Calculated properties

We ran r²SCAN on PuRuB4 in Pbam, no. 55 and found that its Bader volume averaged over Pu sites is 16.3 Å3, its Bader volume averaged over Ru sites is 13.4 Å3 and its Bader volume averaged over B sites is 7.9 Å3.
When KZn2(BO3)Br2 in R32, no. 155 is calculated with r²SCAN, the Bader volume averaged over K sites is 22.7 Å3, the Bader volume averaged over Zn sites is 11.7 Å3, the Bader volume averaged over B sites is 1.7 Å3, the Bader volume averaged over O sites is 16.8 Å3 and the Bader volume averaged over Br sites is 45.8 Å3.
When RbRuOsO6 in Imma, no. 74 is calculated with r²SCAN, the Bader volume averaged over Rb sites is 28.3 Å3, the Bader volume averaged over Ru sites is 9.9 Å3, the Bader volume averaged over Os sites is 9.7 Å3 and the Bader volume averaged over O sites is 13.5 Å3.
We ran r²SCAN+rVV10 on PbHg3Br8 in C2/m, no. 12 and found that its Bader volume averaged over Pb sites is 24.9 Å3, its Bader volume averaged over Hg sites is 22.4 Å3 and its Bader volume averaged over Br sites is 35.9 Å3.
We ran r²SCAN on La2ZnSi in P21/m and found that its Bader volume averaged over La sites is 26.7 Å3, its Bader volume averaged over Zn sites is 24.3 Å3 and its Bader volume averaged over Si sites is 29.6 Å3.
When Mg6GaO8 in Fm-3m is calculated with r²SCAN, the Bader volume averaged over Mg sites is 4.5 Å3, the Bader volume averaged over Ga sites is 6.7 Å3 and the Bader volume averaged over O sites is 14.3 Å3.
We ran r²SCAN on SrAg(SeO3)2 in C2/c, no. 15 and found that its Bader volume averaged over Ag sites is 18.2 Å3, its Bader volume averaged over Sr sites is 17.4 Å3, its Bader volume averaged over Se sites is 15.6 Å3 and its Bader volume averaged over O sites is 16.2 Å3.
When Hf2In2C in R-3m, no. 166 is calculated with r²SCAN, the Bader volume averaged over Hf sites is 14.3 Å3, the Bader volume averaged over In sites is 27.2 Å3 and the Bader volume averaged over C sites is 14.3 Å3.
We ran r²SCAN+rVV10 on Fe2VSe3 in P21/m, no. 11 and found that its Bader volume averaged over Fe sites is 12.4 Å3, its Bader volume averaged over V sites is 10.7 Å3 and its Bader volume averaged over Se sites is 28.6 Å3.
We ran r²SCAN on HfTi2Ni3PdAs4 in Pm, no. 6 and found that its Bader volume averaged over Hf sites is 13.2 Å3, its Bader volume averaged over Ti sites is 10.4 Å3, its Bader volume averaged over Ni sites is 12.6 Å3, its Bader volume averaged over Pd sites is 17.4 Å3 and its Bader volume averaged over As sites is 20.0 Å3.
When Y8Si3AsTe4 in R-3m, no. 166 is calculated with r²SCAN+rVV10, the Bader volume averaged over Y sites is 16.5 Å3, the Bader volume averaged over Si sites is 35.3 Å3, the Bader volume averaged over As sites is 34.5 Å3 and the Bader volume averaged over Te sites is 40.4 Å3.
We ran r²SCAN on Ba3In11 in Immm, no. 71 and found that its Bader volume averaged over Ba sites is 29.0 Å3 and its Bader volume averaged over In sites is 30.4 Å3.